Within DFT (LDA), CdPb2Br6 (P3m1, #156) is found to have a hole mass (harmonic mean over directions) of 0.786 m_e, a shear modulus (Hill average) of 9.08 GPa, a Young's modulus (Hill average) of 23.89 GPa, an elastic constant C11 of 39.39 GPa and an elastic constant C12 of 18.84 GPa. STO (P63/mmc, #194) (+3.6% biaxial (0001) strain at constant perpendicular cell length) was studied in DFT-PBE, where its hole mass (harmonic mean over directions) equals 1.623 m_e, its energy relative to the unstrained cell equals 31.27 meV/atom and its mean in-plane stress, positive in tension equals 10.51 GPa. ordered Ge0.1Si0.9 (I-4, #82) (lattice fixed to that of SnSi9) was studied in DFT-PBEsol, where its hole mass (harmonic mean over directions) equals 0.198 m_e. BaCaTi2O6 (P4/mmm) was studied in DFT-r2SCAN (remark: doubtful), where its hole mass (harmonic mean over directions) equals 1.214 m_e. CdP2 (P21/c) was studied in PBE+D3, where its hole mass (harmonic mean over directions) equals 0.350 m_e. Ti2HfPb3O9 (Cm, #8) was studied in DFT-PBE, where its hole mass (harmonic mean over directions) equals 0.506 m_e. SrAl2TiO6 (P4/mmm) was studied in DFT-PBEsol, where its hole mass (harmonic mean over directions) equals 0.621 m_e. half-Heusler SnPtZr was studied in DFT-r2SCAN, where its hole mass (harmonic mean over directions) equals 0.427 m_e. Within DFT-PBEsol, HfZr2SiO8 (C2/m) (-3% uniaxial strain along [100]) is found to have a hole mass (harmonic mean over directions) of 2.846 m_e, an energy relative to the unstrained cell of 4.657 meV/atom and a uniaxial stress, positive in tension of -4.244 GPa. Zn2SeTe (P3m1) was studied in GLLB-SC, where its hole mass (harmonic mean over directions) equals 0.288 m_e. Experimentally, TlBr (cubic, Pm-3m) has a hole mass of 0.7 m_e (polaron). Within revPBE, thallium(I) bromide (F-43m, #216) is found to have a hole mass (harmonic mean over directions) of 1.516 m_e. defect chalcopyrite CdAl2S4 (I-4) (+2.4% biaxial strain in the (110) plane) was studied in PBEsol+D3 (remark: doubtful), where its hole mass (harmonic mean over directions) equals 1.528 m_e. Al2GaIn4P7 (R3m, #160) (-1% uniaxial strain parallel to [0001]) was studied in DFT-PBE, where its hole mass (harmonic mean over directions) equals 0.238 m_e. NaAsSeTe (R3m, #160) was studied in DFT-PBEsol (remark: doubtful), where its hole mass (harmonic mean over directions) equals 0.451 m_e. ScTlS2 (P63/mmc) (+1.8% shear strain between [0001] and [1-100]) was studied in DFT-PBEsol, where its hole mass (harmonic mean over directions) equals 0.304 m_e, its energy relative to the unstrained cell equals 0.681 meV/atom and its shear stress equals 0.545 GPa. Within GLLB-SC, Ge4S2SeTe (Pm) (+1% biaxial strain in the (001) plane) is found to have a hole mass (harmonic mean over directions) of 0.824 m_e.